Simulation summary

A Ru(i) center in α-Al2O3 (R-3c) (charge -2, atom: Ru with 4 O at 2.03 to 2.62 Å and 5 Al at 2.18 to 2.62 Å, part of the defect) was studied in HSE06 ΔSCF on r2SCAN geometries (remark: such values missed their lab check, which had only other elements), where its Ru 3d core-level shift with respect to Ru_Al in the -1 charge state equals -3.98 eV.

Within HSE06 ΔSCF on r2SCAN geometries, a Ru(i) center in 4H-SiC (P63mc) (4H polytype, charge -2, atom: Ru with 4 C at 2.09 to 2.11 Å and 6 Si at 2.26 to 2.28 Å, part of the defect) (remark: such values missed their lab check, which had only other elements) is found to have a Ru 3d core-level shift with respect to Ru_Si in the 0 charge state of -3.02 eV.

A Ru atom (bonded to 9 Ru at 2.59 to 2.73 Å and 2 Hf at 3.15 to 3.27 Å; 2.2 Å from the defect's centre; in the electrode's outer plane) at an O vacancy (2.2 Å into the amorphous HfO2 from the electrode's outer plane) in a stack of Ru(0001)/amorphous HfO2/Ru(0001) stack was studied in r2SCAN ΔSCF (remark: atoms' shifts narrowly missed their lab check; one small model of the interface; the stack has a lower, rebuilt form; includes a wider rearrangement of the stack), where its Ru 3d CLS vs. the same atom with the defect absent equals -0.34 eV.

A Ru atom (bonded to 11 Ru at 2.55 to 2.75 Å; 2.6 Å from the defect's centre; 2.1 Å into the electrode from the electrode's outer plane) at a Ru vacancy (4.2 Å into the electrode from the electrode's outer plane) in a stack of amorphous SiO2 capacitor with Ru(0001) electrodes and 1.1 excess O atoms per nm² was studied in LAK ΔSCF on r2SCAN geometries (remark: atoms' shifts narrowly missed their lab check; one small model of the interface), where its Ru 3d CLS vs. the same atom with the defect absent equals -0.16 eV.